bare Ru(0001) vs. a-SiO2 (4.1 OH/nm²), initial uptake of tricarbonyl(trimethylenemethane)ruthenium after the inhibitor acetylacetone (enol) (100 Pa; a layer with a one-molecule gap in each cell wherever it stays), under 10 Pa of precursor / transition-state theory on rev-vdW-DF2//r2SCAN+rVV10 (no better than guessing on published processes) (remark: this method missed its lab check on sticking probabilities; first steps on ideal surfaces, not a film's selectivity; one patch of a glass that a learned potential made; the reference surface relaxed to a lower form; the slab has a lower form; this approach missed its lab check on selectivity; uptake on Ru(0001) is rough) / orders of magnitude by which uptake on Ru(0001) is faster than on SiO2 at 150 °C: 7.5